Calculated properties

| crystal | case | method | remark | quadrupole coupling C_Q of ⁶⁷Zn [MHz] |
|---|---|---|---|---|
| amorphous GaZnO_x (Ga/Zn = 1/2) | Zn atom (bonded to 4 O; 2.44 Å from the defect) at interstitial H (charge -1; as H on metal; nearest metals Zn at 1.6 Å, Zn at 2.0 Å, Zn at 2.4 Å, Ga at 2.5 Å and Ga at 2.9 Å) | HSE06 on r2SCAN geometries | such values missed their lab check; a learned potential made the glass; usually not the lowest form at this charge; includes a lasting rearrangement of the glass | 19.7 |